Computed values

- monoclinic ordered Cu2ZnSnSe0.5S3.5 in Pm: PET-MAD-S 1.6+D3(BJ) (machine-learned potential) shear modulus (Hill average) 27.97 GPa, Young's modulus (Hill average) 74.56 GPa, highest zone-centre vibration of the computed cell 348.3 cm⁻¹, energy of mixing from Cu2ZnSnS4 and Cu2ZnSnSe4 in the Pmn21 structure 2.727 meV/atom, Poisson's ratio (Hill average) 0.333, longitudinal speed of sound in a polycrystal 4.810 km/s
- CoNiAgAl in Pmm2: PET-OMat-S (machine-learned potential) shear modulus (Hill average) 41.98 GPa, Young's modulus (Hill average) 113.8 GPa, Poisson's ratio (Hill average) 0.355, longitudinal speed of sound in a polycrystal 4.867 km/s, transverse speed of sound in a polycrystal 2.305 km/s, elastic Debye temperature 326.2 K
- SrCa3Ag6Ge2 in R3m: PET-MAD-S 1.6 (machine-learned potential) shear modulus (Hill average) 24.71 GPa, Young's modulus (Hill average) 65.12 GPa, elastic constant C11 106.7 GPa, elastic constant C12 49.85 GPa, elastic constant C13 36.88 GPa, elastic constant C33 83.14 GPa
- hexagonal Sc2TaZn6 in P6/mmm: MACE-MPA-0 (machine-learned potential) shear modulus (Hill average) 62.21 GPa, Young's modulus (Hill average) 152.3 GPa, elastic constant C11 200.9 GPa, elastic constant C12 43.58 GPa, elastic constant C13 54.62 GPa, elastic constant C33 132.7 GPa
- monoclinic PdCl3F in Cm: PET-MAD-S 1.6 (machine-learned potential) shear modulus (Hill average) 13.99 GPa, Young's modulus (Hill average) 36.75 GPa, highest zone-centre vibration of the computed cell 587.8 cm⁻¹, energy of mixing from PdF4 and PdCl4 in the I41md structure 15.11 meV/atom, Poisson's ratio (Hill average) 0.314, longitudinal speed of sound in a polycrystal 3.689 km/s
- Ni5GeGa in P4/mmm: PET-OMat-S (machine-learned potential) shear modulus (Hill average) 56.08 GPa, Young's modulus (Hill average) 150.5 GPa, elastic constant C11 215.4 GPa, elastic constant C12 114.8 GPa, elastic constant C13 145.6 GPa, elastic constant C33 182.7 GPa
- trigonal Mg4CdZnO6 in P-3m1: SevenNet-0+D3(BJ) (machine-learned potential) shear modulus (Hill average) 74.53 GPa, Young's modulus (Hill average) 192.2 GPa, elastic constant C11 255.9 GPa, elastic constant C12 98.25 GPa, elastic constant C13 93.86 GPa, elastic constant C33 284.9 GPa
- monoclinic Ga2B2AsP3 in Pm: PBEsol shear modulus (Hill average) 79.53 GPa, Young's modulus (Hill average) 192.3 GPa, Poisson's ratio (Hill average) 0.209, Vickers hardness (empirical estimate) 12.01 GPa, longitudinal speed of sound in a polycrystal 7.110 km/s
- tetragonal BeLi2SnS4 in I-4: PET-OMat-S (machine-learned potential) shear modulus (Hill average) 21.07 GPa, Young's modulus (Hill average) 54.32 GPa, elastic constant C11 63.62 GPa, elastic constant C12 26.55 GPa, elastic constant C13 36.93 GPa, elastic constant C33 59.21 GPa
- Bi2Cl2I3Br in P1: rVV10 shear modulus (Hill average) 5.10 GPa, Young's modulus (Hill average) 13.27 GPa, Poisson's ratio (Hill average) 0.301
- monoclinic ordered Ge0.8Sn0.1Si0.1 in Cm: PET-OMAD-S (machine-learned potential) shear modulus (Hill average) 35.33 GPa, Young's modulus (Hill average) 89.04 GPa, highest zone-centre vibration of the computed cell 372.6 cm⁻¹, energy of mixing from Ge4Si and Ge4Sn in the C2/m structure 7.130 meV/atom, Poisson's ratio (Hill average) 0.260, Vickers hardness (empirical estimate) 5.334 GPa
- rhombohedral TiSi3C4 in R3m: PET-MAD-S 1.6 (machine-learned potential) shear modulus (Hill average) 127.9 GPa, Young's modulus (Hill average) 315.4 GPa, elastic constant C11 426.8 GPa, elastic constant C12 98.38 GPa, elastic constant C13 68.03 GPa, elastic constant C33 448.3 GPa
- CaBi2HfO6 in R3: MACE-MPA-0 (machine-learned potential) shear modulus (Hill average) 29.88 GPa, Young's modulus (Hill average) 80.12 GPa, elastic constant C11 154.4 GPa, elastic constant C12 101.1 GPa, elastic constant C13 43.02 GPa, elastic constant C33 107.8 GPa
- rhombohedral ordered Al0.25Ga0.75Sb0.75P0.25 in R3m: optB88-vdW shear modulus (Hill average) 31.40 GPa, Young's modulus (Hill average) 77.84 GPa, highest zone-centre vibration of the computed cell 355.6 cm⁻¹, energy of mixing from Ga4Sb3P and Al4Sb3P in the P-43m structure 1.961 meV/atom, Poisson's ratio (Hill average) 0.239, Vickers hardness (empirical estimate) 4.742 GPa
- HgZn3S2Te2 in R3m: PET-OMAD-S+D3(BJ) (machine-learned potential) shear modulus (Hill average) 20.01 GPa, Young's modulus (Hill average) 53.98 GPa, elastic constant C11 85.06 GPa, elastic constant C12 41.83 GPa, elastic constant C13 42.11 GPa, elastic constant C33 118.6 GPa
- tetragonal AlGe2Sb in I-42d: PBEsol shear modulus (Hill average) 33.07 GPa, Young's modulus (Hill average) 83.04 GPa, elastic constant C11 86.38 GPa, elastic constant C12 42.48 GPa, elastic constant C13 40.52 GPa
- trigonal ordered ZnSe0.5Te0.5 in P3m1: LDA shear modulus (Hill average) 27.92 GPa, Young's modulus (Hill average) 72.85 GPa, elastic constant C11 101.5 GPa, elastic constant C12 45.98 GPa, elastic constant C13 35.51 GPa
- KF3 in R-3m: PBEsol shear modulus (Hill average) 11.64 GPa, Young's modulus (Hill average) 30.40 GPa, elastic constant C11 42.59 GPa, elastic constant C12 19.01 GPa, elastic constant C13 8.72 GPa
- orthorhombic ordered PtSe0.5S0.5 in Fmmm: PBEsol shear modulus (Hill average) 27.25 GPa, Young's modulus (Hill average) 76.51 GPa, highest zone-centre vibration of the computed cell 399.4 cm⁻¹, Poisson's ratio (Hill average) 0.404, longitudinal speed of sound in a polycrystal 4.005 km/s, transverse speed of sound in a polycrystal 1.609 km/s
- tetragonal LaVO4 in I4_1/amd: PET-OMAD-S (machine-learned potential) shear modulus (Hill average) 30.01 GPa, Young's modulus (Hill average) 77.20 GPa, elastic constant C11 103.8 GPa, elastic constant C12 4.26 GPa, elastic constant C13 44.32 GPa, elastic constant C33 208.0 GPa
- trigonal W2RuCuAl8 in P312: MACE-MPA-0 (machine-learned potential) shear modulus (Hill average) 53.52 GPa, Young's modulus (Hill average) 142.6 GPa, elastic constant C11 191.1 GPa, elastic constant C12 117.5 GPa, elastic constant C13 99.01 GPa, elastic constant C33 266.8 GPa
- monoclinic ScCuSnS3 in P2_1/m: SevenNet-l3i5 (machine-learned potential) shear modulus (Hill average) 21.06 GPa, Young's modulus (Hill average) 54.28 GPa, Poisson's ratio (Hill average) 0.289, longitudinal speed of sound in a polycrystal 3.976 km/s, transverse speed of sound in a polycrystal 2.167 km/s, elastic Debye temperature 265.3 K
- tetragonal MnFe2Pd in I4/mmm: MACE-MPA-0 (machine-learned potential) (remark: not the ground state; doubtful: it relaxed to a cell whose proportions differ from the given one's by over 8%) shear modulus (Hill average) 77.62 GPa, Young's modulus (Hill average) 197.4 GPa, elastic constant C11 245.7 GPa, elastic constant C12 129.9 GPa, elastic constant C13 104.5 GPa, elastic constant C33 165.6 GPa
- MgCa2S3 in Immm: PET-OMAD-S (machine-learned potential) shear modulus (Hill average) 40.95 GPa, Young's modulus (Hill average) 100.8 GPa, Poisson's ratio (Hill average) 0.230, longitudinal speed of sound in a polycrystal 6.602 km/s, transverse speed of sound in a polycrystal 3.908 km/s, elastic Debye temperature 469.3 K